Sc6ZnTe2 (space group P-62m); PET-OMat-S (machine-learned potential); average volume per atom 23 Å³/atom
SrSiV2O8 (space group P-3), (10-10) surface, 9.2 Å film; HISS; conduction band minimum below the vacuum level 4.8 eV
YFeC (space group P42/mmc), substitutional La impurity at the Y site, 1 in 8; BLYP; DOS near E_F (about ±0.4 eV) 0.838 states/eV per atom; near-E_F spin polarization -32.96 %; total spin magnetic moment of the cell 8.248 Bohr magnetons; largest single-site spin moment (m_max) 1.204 Bohr magnetons
SrPb2O2Cl2 (space group C2/m); HSE06; electron effective mass 0.55 mₑ
Tl2HgBr4 (space group C2/m), (001) surface, 14.8 Å film; BEEF-vdW; ionization potential 6.1 eV
Zr2TiSe3Te3 (space group Cm), sheet, 2 layers; r2SCAN+D3(BJ)+SOC; work function φ 5.1 eV
Ca2ScPt7P3 (space group I-4m2), neutral Sc-on-Pt antisite (site 2 of 4), 26-atom cell, from the pure elements; rev-vdW-DF2 (remark: doubtful: it includes the strain energy of another functional's geometry); energy of formation 0.4 eV
Ag3CuIn (space group Pnma), (100) surface, 13.9 Å film; LDA; work function φ 4.6 eV
theta-CuGa2 (space group P4/mmm), (001) surface, 17.3 Å film; WC; DOS near E_F (about ±0.2 eV) 0.382 states/eV per atom
CuAlSSe (space group Cc); HSE06; calculated largest eigenvalue gap in the neighborhood of the Fermi level 2.699 eV; calculated gap between the highest occupied and lowest unoccupied levels 2.699 eV
TiMoC2 (space group R-3m); r2SCAN+rVV10; DOS near E_F (about ±0.2 eV) 0.316 states/eV per atom; Fermi velocity averaged over the Fermi surface 5.442 10⁵ m/s
Rb2GeClBr3 (space group Immm), (100) surface, 12.9 Å film; rMS-RPBEl (remark: doubtful: it includes the strain energy of another functional's geometry); surface energy σ 0.1 J/m2
Ca4MgNbO6 (space group C2/m); SevenNet-0 (machine-learned potential); average volume per atom 13 Å³/atom
Ti2IrNiCu2Al2 (space group P-4m2), Zn substituting for Cu (site 1 of 2), 1 in 8; r2SCAN+rVV10; DOS near E_F (about ±0.4 eV) 0.514 states/eV per atom
Au3GaAl2 (space group P21/m), neutral Al-on-Ga antisite, 24-atom cell; r2SCAN; DOS near E_F (about ±0.4 eV) 0.256 states/eV per atom
Li2BaSiSSe3 (space group Cm), substitutional Sb impurity at the Se site (site 1 of 2), 1 in 12; revTPSS (remark: doubtful: it includes the strain energy of another functional's geometry); ΔE_sub 2.9 eV
Mg2PbGe3Sn2Se8 (space group C2/m); PET-OMat-S (machine-learned potential); ΔH_f -0.5 eV per atom
YNi2Zn4 (space group P42/mnm); MACE-MPA-0 (machine-learned potential); ΔH_f -0.3 eV per atom
La4Ag3Cu (space group P4/mmm), (110) surface, 7.8 Å film; LDA (remark: doubtful: it includes the strain energy of another functional's geometry); surface energy σ 0.9 J/m2
Cd4HgS4Te (space group Imm2); Stillinger-Weber (force field); minimum optical phonon frequency ω_min at the Γ point (imaginary modes negative) 50.36 1/cm
Ba3YHf2O9 (space group P-3m1); PBEsol; DOS near E_F (about ±0.4 eV) 0.699 states/eV per atom
CsB3H3 (space group Fm-3m), substitutional Si impurity at the B site, 1 in 24; HSE06 (remark: doubtful: it includes the strain energy of another functional's geometry); ΔE_sub 3.9 eV
Ta4Mo3Ir (space group Pmmm), neutral Ta monovacancy (next to 8 Mo), 32-atom cell, from the pure elements; r2SCAN+SOC; energy of formation 5.3 eV
MgHf2Rh4Zn (space group R-3m), neutral Rh vacancy (next to 4 Hf, 1 Mg and 3 Zn), 32-atom cell; PBEsol; DOS near E_F (about ±0.4 eV) 0.369 states/eV per atom